At the LAK with a full core hole on r2SCAN geometries level, an O atom (neighbours In at 2.11 Å (which has 6 O), In at 2.16 Å (6 O), In at 2.17 Å (6 O), In at 2.21 Å (6 O)) in a-InGaZnO4 at a low density of 5.53 g/cm³ (sample 6, generated by quenching, no defect introduced, smeared by 1 eV, energy axis anchored to the peak position measured for ZnO) (remark: not checked against measurements; a learned potential made the glass) shows an O K-edge XAS peak cross-section (1st of 2 peaks) of 1.02 Mb and a maximum cross-section σ_max of O K-edge absorption peak 2 of 2 of 0.82 Mb.
According to optB88-vdW//rev-vdW-DF2, IrCl3 on NH/Ir(111) at a precoverage of 7.8 NH/nm² (A = 1.03 nm²) (remark: the same calculation in rev-vdW-DF2 missed its lab check on clean surfaces; the layer rearranges into a higher form than its reference, and a lower one may exist; an adsorbed state may be short-lived; the layer has a lower arrangement that the search missed) has an adsorption energy, with more negative values meaning stronger binding of -4.18 eV.
According to HSE06 on r2SCAN geometries, an O atom (bonded to 3 In; 3.97 Å from the defect) at an O vacancy with one H 2.9 Å away (charge -1; as H on metal; the missing O was bonded to 1 In and 2 Ga; the metals nearest to the vacant site are Ga at 1.4 Å, Ga at 1.6 Å, In at 2.2 Å, Ga at 2.8 Å and Ga at 3.5 Å) in amorphous oxide with a metal composition of In:Ga:Zn = 2:3:1 (remark: such values missed their lab check; a learned potential made the glass; metals trap two of the electrons, and in HSE06 such forms are almost never as stable as charge +1) has a C_Q(¹⁷O) of 5.71 MHz.
According to r2SCAN with half a core hole, an O atom (of a hydroxyl; neighbours Zn at 1.96 Å (which has 4 O), Zn at 2.00 Å (4 O), Zn at 2.21 Å (4 O); H at 0.979 Å; 0.98 Å from the defect) at interstitial H (charge +1; as a hydroxyl; nearest metals Zn at 2.4 Å, Zn at 2.4 Å, Zn at 2.6 Å, Ga at 2.8 Å and Zn at 2.8 Å) in amorphous oxide with a metal composition of In:Ga:Zn = 1:3:6 (1 eV smearing, energy calibration from the experimental ZnO peak position) (remark: such values missed their lab check; a learned potential made the glass; includes a lasting rearrangement of the glass) has an oxygen K-edge XAS onset (0.25 Mb cross-section threshold) of 534.25 eV, a center of gravity of the O K-edge absorption from 528 to 548 eV of 540.06 eV, an energy position of peak 1 of 2 in the O K-edge X-ray absorption near-edge structure of 537.1 eV and a photon energy of O K-edge absorption peak 2 of 2 of 539.2 eV.
According to PBEsol on rescaled r2SCAN geometries, a free-standing 0.84 nm thick (100) film of PdSi (space group Pnma) (12 atomic layers, both faces Si-terminated and cut 0.97 Å above the next Pd layer) has a DOS at EF of 0.286 states/(eV atom).
According to r2SCAN+rVV10, the etch step CHF3(g) → CF2 (near the surface, with no covalent bond to it) + F (on 1 Ti) + H (on 1 O), with the surface's Ti-O parted (CHF3 breaking its C-F bond) on bare anatase TiO2(001) (cell area 1.28 nm²) (remark: not checked against measurements; the surface is metastable, as it has a lower form) has an energy of adsorption before the reaction step (negative if bound) of -0.59 eV and an E(product) − E(separated reactants) of -0.10 eV.
According to binary-encounter-Bethe (BEB) theory on G0W0 levels//ωB97X-D3(BJ), gaseous SeMe(NiPr2) (name: (diisopropylamido)(methyl)selenium) (remark: this method missed its lab check) has a maximum total ionisation cross section by electron impact of 28.4 Å².
According to r2SCAN meta-GGA, an H that isn't a hydroxyl's at an O vacancy holding one H (charge 0; with one electron trapped on metals) in amorphous Ga-Zn oxide (Ga:Zn = 5:1) (remark: not checked against measurements; a learned potential made the glass; such forms are almost never the stable ones; some sites may ionize in a larger cell; some sites aren't minima in HSE06) has a ¹H Fermi-contact hyperfine coupling, mean of the 8 sites with 1 bonded Ga and 1 bonded Zn of 106 MHz.
According to DFT (PBEsol), the band of the bend of OH bonded to Si (mixed with the Si-O stretch of OH bonded to Si; motion of the slab's own bonds; the lower in wavenumber of 2 such; 3 modes per cell) at the reacting site after the step Zn-O-H* + HfCl4 → Zn-O-HfCl3* + HCl (earlier: ZnMe2 binds at O-H and loses Me as CH4, then H2O replaces the grafted group's Me with OH, releasing CH4) on OH-terminated α-cristobalite SiO2(101) with 4.9 single Si-OH groups per nm² (simulation cell of 1.6 nm²) (remark: not checked against measurements; the product may have lower forms) has an IR intensity per cell with the field normal to the surface of 180 km/mol.
According to ωB97X-D3(BJ), the product complex of the gas-phase ligand exchange Hf(CH3O)2(CH3)2 + Al(CH3)3 → Hf(CH3O)(CH3)3 + Al(CH3O)(CH3)2 (singlet) has a ΔS(298 K, 1 bar) relative to separated reactants of -189.8 J/(mol K), a length of the additional O-Al bond between the two reactants of 1.84 angstrom, a MBO of the extra O–Al bond between the two reactants of 0.60 and a Hirshfeld partial charge summed over the first reactant's atoms of 0.16 e.
According to RPBE, Si diffusion along the Σ7 (321)[-111] symmetric tilt grain boundary in bcc Mo (remark: the same calculation in r2SCAN missed its lab check) has an Em of the Si–vacancy complex on Mo sites, ∥ [-111] of 1.55 eV, an Em of the Si–vacancy complex on Mo sites, ∥ [1-45] of 2.44 eV, a diffusion barrier of the Si interstitial or interstitialcy along [-111] of 0.28 eV and a diffusion barrier of the Si interstitial or interstitialcy along [1-45] of 2.92 eV.
At the binary-encounter-Bethe (BEB) theory on G0W0 levels//ωB97X-D3(BJ) level, gaseous Mo(O)HCl (name: chlorohydridooxomolybdenum) (remark: not checked against measurements) shows a total electron impact ionisation cross-section at 70 eV of 10.1 Å², a total electron impact ionisation cross-section at 100 eV of 9.89 Å², a total electron impact ionisation cross-section at 200 eV of 7.96 Å², a total electron impact ionisation cross-section at 500 eV of 4.74 Å² and a total electron impact ionisation cross-section at 1000 eV of 2.89 Å².
At the HSE06 on r2SCAN geometries level, Si-site Ni at a full 60° dislocation in Si (space group Fd-3m) (Burgers vector 1/2⟨110⟩, line along ⟨110⟩, glide plane (111), core structure: glide set, with a 5/7 ring and its core atoms paired along the line, one defect per 15.4 Å of line) (remark: not checked against measurements) shows a stable q (core site, EF − EV = Eg/2) of 0.00 e, a thermodynamically stable defect charge state in bulk, midgap Fermi level of -1 e, a bulk defect level (+1/0) above Ev of 0.12 eV, a bulk defect level (0/-1) above Ev of 0.57 eV and a bulk defect level (-1/-2) above Ev of 1.09 eV.
According to r2SCAN meta-GGA, the complex formed by a substitutional F impurity at the C site and a substitutional As impurity at the Si site in 4H-SiC (4H polytype, charge +2, on the C site with 4 Si at 1.89 Å and the Si site with 4 C at 1.89 to 1.90 Å, atom: C with 3 Si at 1.88 to 1.89 Å and 1 As at 1.98 Å, 2.0 Å from the defect) has a C Bader charge q (ground state) of -2.28 e and a change in C Bader charge relative to the perfect crystal of 0.45 e.
At the PBE0-D3(BJ)/SMD//B3LYP-D4 with no outer waters level, the aqueous conversion of [La(SO4)(H2O)8]⁺ (capped square antiprismatic, singlet, ligand bound by 1 sulfuryl O) to [La(SO4)(H2O)7]⁺ (capped square antiprismatic, singlet, ligand bound by 2 sulfuryl O) (balanced by liquid water; ligand, in any protonation state: sulfate) (remark: not checked against measurements) shows a change in standard Gibbs free energy at 25 °C of -12.7 kJ mol⁻¹.
At the HSE06 on r2SCAN geometries level, an O atom (of a hydroxyl; neighbours In at 2.26 Å (which has 6 O), In at 2.32 Å (6 O); H at 0.973 Å; 0.97 Å from the defect) at interstitial H (charge +1; as a hydroxyl; nearest metals In at 2.5 Å, Ga at 2.6 Å, In at 2.6 Å, Ga at 2.8 Å and In at 2.8 Å) in amorphous oxide of In and Ga in the atomic ratio 2:1 (remark: such values missed their lab check; a learned potential made the glass) shows a C_Q(¹⁷O) of -6.14 MHz and a quadrupolar asymmetry of 0.21.